DFT results

LDA+SOC gives Cs$_2$LiCrH$_6$ (P$\bar{3}$m1) (spins ferromagnetic) a net moment of 0.30 μB per atom.
GGA-PBEsol predicts that Sr$_2$Rh$_4$NiBi$_3$ (P$\bar{4}$m2) has a net moment of 0.06 μB per atom.
HSE gives Cd2CrAl3O8 (R-3m) (+3.38% shear strain between [11-20] and [0001]) a net moment of 0.21 μB per atom.
optPBE-vdW gives AgCu$_4$CoSn$_2$ (Pmm2) a net moment of 0.10 μB per atom.
r²SCAN predicts that Au$_7$Co (Fm$\bar{3}$m) (on the lattice of Ir7Co) has a net moment of 0.25 μB per atom.
PBEsol+SOC predicts that K2UF6 (P-62m) has a net moment of 0.18 μB per atom.
LAK predicts that Mg$_2$Sc$_2$Co (I4/mmm) (at 8 GPa) has a net moment of 0.20 μB per atom.
BEEF-vdW gives Fe$_3$Co (Immm) (+1.5% biaxial strain in the (010) plane) a net moment of 2.37 μB per atom. In the lab, unstrained Fe3Co (phase not stated) shows a saturation moment per atom of 2.5 μB (approximate peak value of Fe-Co alloys near this composition).